Calculated properties

Formula, Symmetry, Theory, Result
BiSr2SbO2S3, "Cm, no. 8", HSE06, mean distance from Sb to its nearest neighbour 1.942 Å; mean distance from Bi to its nearest neighbour 2.065 Å
Hf4Ni4Bi3Sb, Fmm2, r²SCAN+D3(BJ), mean distance from Sb to its nearest neighbour 2.572 Å